## Zn2CdTe3(11-20) surface (P3m1, No. 156), 8.9 Å film
PBE results
ionization potential (IP): 5.27 eV

## SbAsP2 (P1), sheet, 1 layer
LDA results
remark: doubtful
ionization potential (IP): 4.08 eV

## lonsdaleite (C), (10-11) surface, 16.4 Å film, hydrogen-capped
optB88-vdW results
ionization potential (IP): 3.24 eV

## HgSiN2 (P3m1), (11-20) surface, 4.7 Å film
r²SCAN results
remark: doubtful: the cells may differ in a second way, such as a distortion that only some of them made, so their differences needn't come from the stated change
ionization potential (IP): 6.08 eV

## Hf3ZrS8 (P2/m), sheet, 1 layer
HSE06@PBE results
ionization potential (IP): 6.91 eV

## GaAl2PAs2 (Imm2), (010) surface, 12.0 Å film
LAK results
ionization potential (IP): 5.64 eV

## M'-LuTaO4 (P2/c), (010) surface, 10.8 Å film
PBEsol results
ionization potential (IP): 7.71 eV

## sphalerite-type CdSe(110) surface, 6.6 Å film
revPBE results
ionization potential (IP): 5.57 eV
measured: CdSe (phase not stated): ionisation energy = 6.62 eV (single crystal, (110) face, 1x1 surface)

## ordered Mg0.5Zn0.5O(10-10) surface (R-3m, No. 166), 3.5 Å film
PBE0@PBE results
ionization potential (IP): 7.17 eV

## ε-GaTe, ultrathin sheet, 2 layers
HSE06@PBE results
remark: doubtful
ionization potential (IP): 5.11 eV
measured: GaTe (C2/m): ionisation energy = 4.95 eV

## SnGeSe2 (Pmc21), sheet, 2 layers
HSE06@PBE results
remark: doubtful
ionization potential (IP): 4.97 eV

## ordered Mg0.6Zn0.4O(100) surface (C2/m, No. 12), 17.3 Å film
PBEsol results
ionization potential (IP): 4.18 eV

## antifluorite Mg2Sn (Fm-3m), (110) surface, 9.5 Å film
PBEsol results
ionization potential (IP): 3.77 eV

## ZrSiO4 (I-4m2), (100) surface, 3.7 Å film
PBEsol results
ionization potential (IP): 7.37 eV

## epsilon-InSe, ultrathin sheet, 1 layer
rSCAN results
ionization potential (IP): 6.34 eV

## Li4NF(001) surface (I4_1/a, No. 88), 4.9 Å film
LAK results
ionization potential (IP): 2.64 eV